{"formula": "YTiPt6", "sg": "P4/mmm", "case": "neutral Pt vacancy (next to 8 Pt and 4 Ti), 32-atom cell, from the pure elements", "xc": "DFT (r2SCAN)", "formation energy E_f [eV]": 2.11}
{"formula": "MgMnGe(100) slab", "sg": "P4/nmm, tetragonal", "case": "9.6 Å film", "xc": "DFT (PBEsol)", "net spin moment [μB/atom]": 0.73}
{"formula": "InGa4AlSb6(010) slab", "sg": "Cm, monoclinic", "case": "13.1 Å film", "xc": "HISS+SOC", "remark": "doubtful: it includes the strain energy of another functional's geometry", "surface energy per unit area [J m-2]": 0.50}
{"formula": "Heusler MnCo2Si", "sg": "Fm-3m, cubic", "case": "Li_Co, 1 in 16", "xc": "DFT (r2SCAN)", "unit-cell edge length a [Å]": 5.584, "⟨dNN⟩ (dopant site, 8-fold coordination) [Å]": 2.415, "change in average atomic volume [%]": -0.001}
{"formula": "Ti6Ga2C", "sg": "Fm-3m, cubic", "xc": "DFT (r2SCAN)", "density of states within about 0.4 eV of the Fermi energy [states/eV per atom]": 0.917, "spin polarization ratio near the Fermi energy [%]": -13.10, "highest spin magnetic moment among all atomic sites [Bohr magnetons]": 0.366}
{"formula": "Nb6ZrV2Cr3", "sg": "Cmmm", "xc": "MACE-MPA-0 (machine-learned potential)", "volume [Å^3/atom]": 16.1}
{"formula": "PdP2S6", "sg": "C2", "case": "sheet, 1 layer", "xc": "DFT-LDA", "ionization potential [eV]": 6.14}
{"formula": "Co2AgAl(11-20) slab", "sg": "P-6m2, hexagonal", "case": "4.0 Å film", "xc": "r²SCAN+rVV10", "work function Φ [eV]": 4.41}
{"formula": "Ga6P5As", "sg": "C2, monoclinic", "xc": "GW (G0W0@r²SCAN)", "calculated VBM–CBM gap [eV]": 2.20}
{"formula": "Zr3NbGa2C2(11-20) slab", "sg": "P3m1, trigonal", "case": "8.1 Å film", "xc": "DFT (r2SCAN)", "density of states within about 0.2 eV of the Fermi energy [states/eV per atom]": 0.568}
{"formula": "Ba3In5", "sg": "P63/mmc", "xc": "DFT (r2SCAN)", "unit-cell edge length a [Å]": 6.387, "c-axis lattice parameter [Å]": 15.45}
{"formula": "Y2Pd4GaSn3", "sg": "C222, orthorhombic", "case": "Cu_Pd (site 2 of 3), 1 in 12", "xc": "r²SCAN+SOC", "remark": "doubtful: it includes the strain energy of another functional's geometry", "substitution energy E_sub [eV]": 0.83}
{"formula": "Sc2S3", "sg": "C2/c, monoclinic", "xc": "N12", "remark": "doubtful: it includes the strain energy of another functional's geometry", "heat of formation [eV per atom]": -1.75, "experimental value": "Sc2S3 (Fddd): formation enthalpy = -1171.5 kJ/mol (298 K)"}
{"formula": "SrCa2Zn2Ga2", "sg": "R-3m, rhombohedral", "xc": "hybrid DFT (HSE06)", "density of states within about 0.2 eV of the Fermi energy [states/eV per atom]": 0.289}
{"formula": "MgTl2SiTe4(100) slab", "sg": "I-42m, tetragonal", "case": "8.3 Å film", "xc": "hybrid DFT (HSE06)", "E_vac − E_CBM [eV]": 4.45}
{"formula": "Li4IrO4", "sg": "I4/m", "xc": "MACE-MPA-0 (machine-learned potential)", "remark": "not the ground state; doubtful: it relaxed to a cell whose proportions differ from the given one's by over 8%; without LO-TO splitting", "maximum zone-center phonon frequency (no LO-TO splitting) [cm⁻¹]": 603}